Relaxed structures from a DFT study of N on C's site next to Sn on C's site in C (Fd-3m)

They can include metastable forms, forms that only their symmetry keeps from distorting, and reference structures, such as a clean host or a free molecule. Many lattices were held, and may come from another functional. Learned potentials proposed many of the starting structures, and made any amorphous part.

A supercell with the defect (214 C, 1 N and 1 Sn atoms, net moment 1 μB), relaxed in HSE06:
216
Lattice="0 0 10.6793 0 -10.6793 0 10.6793 0 0" pbc="T T T"
C 4.184 -6.864 0.234
N 2.124 -4.446 0.344
C 0.434 -10.239 0.443
C 4.01 -10.235 0.44
C 7.569 -10.241 0.442
C 2.221 -8.48 0.441
C 5.821 -8.49 0.439
C 9.322 -8.475 0.441
C 0.409 -6.724 0.434
C 7.568 -6.674 0.439
C 5.798 -4.89 0.443
C 9.346 -4.893 0.442
C 7.571 -3.109 0.444
C 0.402 -3.046 0.449
C 4.037 -3.048 0.449
C 2.224 -1.312 0.444
C 5.801 -1.317 0.443
C 9.331 -1.32 0.444
C 3.113 -9.353 1.332
C 6.692 -9.358 1.329
C 10.202 -9.372 1.337
C 4.94 -7.612 1.304
C 8.45 -7.567 1.331
Sn 3.037 -5.775 1.256
C 6.681 -5.78 1.332
C 10.235 -5.787 1.323
C 8.457 -4.001 1.334
C 1.31 -3.852 1.334
C 3.126 -2.182 1.345
C 6.698 -2.2 1.337
C 10.208 -2.19 1.335
C 1.329 -0.437 1.336
C 4.903 -0.434 1.335
C 8.449 -0.442 1.334
C 1.26 -7.644 1.36
C 4.95 -3.939 1.356
C 2.22 -10.235 2.23
C 5.79 -10.229 2.224
C 9.328 -10.244 2.226
C 0.392 -8.508 2.228
C 3.998 -8.462 2.218
C 7.564 -8.454 2.223
C 5.791 -6.667 2.217
C 9.341 -6.675 2.223
C 0.449 -4.887 2.209
C 7.57 -4.889 2.225
C 5.827 -3.069 2.226
C 9.341 -3.104 2.224
C 0.437 -1.319 2.231
C 4.014 -1.31 2.233
C 7.572 -1.323 2.225
C 2.23 -3.048 2.257
C 2.015 -6.864 2.403
C 4.166 -4.711 2.385
C 1.32 -9.362 3.125
C 4.894 -9.34 3.113
C 8.447 -9.345 3.116
C 6.673 -7.56 3.111
C 10.212 -7.573 3.122
C 8.455 -5.782 3.113
C 6.691 -3.992 3.122
C 10.237 -3.996 3.108
C 1.334 -2.193 3.135
C 4.904 -2.201 3.124
C 8.456 -2.218 3.118
C 3.115 -0.434 3.123
C 6.677 -0.438 3.117
C 10.225 -0.442 3.12
C 3.084 -7.611 3.16
C 1.273 -5.805 3.169
C 4.936 -5.753 3.156
C 3.136 -3.939 3.17
C 0.436 -10.24 4.013
C 4.004 -10.229 4.01
C 7.561 -10.231 4.005
C 2.219 -8.489 4.041
C 9.332 -8.457 4.008
C 5.781 -8.448 4.001
C 0.397 -6.672 4.045
C 3.997 -6.666 4.01
C 7.565 -6.671 4.005
C 2.223 -4.89 4.017
C 5.818 -4.889 4.038
C 9.343 -4.891 4.005
C 0.446 -3.107 4.007
C 4.006 -3.069 4.046
C 7.572 -3.107 4.009
C 2.223 -1.317 4.02
C 5.79 -1.323 4.01
C 9.343 -1.333 4.008
C 3.109 -9.358 4.912
C 6.672 -9.341 4.892
C 10.227 -9.345 4.896
C 1.322 -7.569 4.909
C 4.892 -7.56 4.893
C 8.448 -7.565 4.895
C 3.112 -5.78 4.901
C 6.69 -5.778 4.91
C 10.21 -5.784 4.915
C 1.332 -4 4.9
C 4.902 -3.992 4.911
C 8.457 -3.999 4.896
C 3.117 -2.2 4.918
C 6.677 -2.219 4.897
C 10.233 -2.223 4.897
C 1.33 -0.443 4.903
C 4.897 -0.438 4.897
C 8.452 -0.443 4.895
C 2.222 -10.241 5.788
C 5.785 -10.231 5.781
C 9.341 -10.235 5.784
C 0.436 -8.459 5.787
C 4.003 -8.454 5.784
C 7.561 -8.454 5.781
C 2.219 -6.674 5.788
C 5.786 -6.671 5.785
C 9.331 -6.673 5.79
C 0.439 -4.893 5.79
C 4.006 -4.889 5.79
C 7.571 -4.892 5.791
C 2.224 -3.109 5.791
C 5.79 -3.107 5.791
C 9.346 -3.113 5.786
C 0.442 -1.336 5.787
C 4.005 -1.323 5.792
C 7.565 -1.332 5.785
C 1.329 -9.354 6.665
C 4.896 -9.345 6.667
C 8.451 -9.345 6.671
C 3.111 -7.567 6.67
C 6.675 -7.565 6.667
C 10.226 -7.568 6.671
C 1.33 -5.784 6.675
C 4.894 -5.782 6.675
C 8.452 -5.784 6.672
C 3.114 -4.001 6.677
C 6.677 -3.999 6.677
C 10.232 -4.003 6.677
C 1.333 -2.224 6.677
C 4.898 -2.218 6.675
C 8.455 -2.224 6.674
C 3.114 -0.442 6.668
C 6.675 -0.443 6.672
C 10.231 -0.447 6.673
C 4.006 -10.244 7.548
C 2.221 -8.475 7.542
C 0.44 -10.236 7.558
C 7.564 -10.235 7.56
C 5.788 -8.457 7.551
C 9.341 -8.457 7.56
C 0.438 -6.682 7.554
C 4.003 -6.675 7.561
C 7.571 -6.673 7.551
C 2.222 -4.893 7.565
C 5.785 -4.891 7.563
C 9.336 -4.896 7.556
C 0.444 -3.116 7.569
C 4.004 -3.104 7.561
C 7.566 -3.113 7.565
C 2.224 -1.32 7.55
C 5.788 -1.333 7.563
C 9.343 -1.336 7.563
C 3.117 -9.372 8.422
C 10.228 -9.352 8.447
C 6.676 -9.345 8.447
C 1.331 -7.599 8.422
C 4.902 -7.573 8.432
C 8.451 -7.568 8.446
C 6.695 -5.784 8.43
C 10.215 -5.786 8.435
C 3.115 -2.19 8.428
C 1.33 -0.44 8.445
C 4.9 -0.442 8.445
C 3.103 -5.787 8.455
C 1.34 -4.006 8.458
C 4.888 -3.996 8.457
C 8.457 -4.003 8.452
C 6.677 -2.223 8.452
C 10.234 -2.224 8.454
C 8.453 -0.447 8.451
C 2.223 -10.239 9.333
C 5.793 -10.24 9.335
C 9.338 -10.236 9.339
C 0.436 -8.471 9.335
C 4.008 -8.508 9.291
C 7.567 -8.459 9.335
C 2.215 -6.724 9.309
C 5.825 -6.672 9.296
C 9.334 -6.682 9.337
C 0.432 -4.924 9.332
C 3.99 -4.887 9.348
C 7.57 -4.893 9.338
C 5.787 -3.107 9.346
C 9.349 -3.116 9.343
C 2.229 -3.046 9.301
C 0.437 -1.32 9.336
C 4.011 -1.318 9.336
C 7.567 -1.336 9.341
C 1.195 -5.97 10.095
C 1.328 -9.356 10.227
C 4.905 -9.362 10.22
C 8.446 -9.354 10.228
C 3.14 -7.645 10.159
C 6.689 -7.569 10.221
C 10.202 -7.599 10.23
C 4.949 -5.805 10.172
C 8.455 -5.785 10.229
C 6.68 -4 10.231
C 10.238 -4.006 10.239
C 3.114 -3.852 10.209
C 1.325 -2.187 10.224
C 4.916 -2.193 10.233
C 8.457 -2.224 10.232
C 3.117 -0.437 10.228
C 6.683 -0.443 10.229
C 10.225 -0.44 10.229
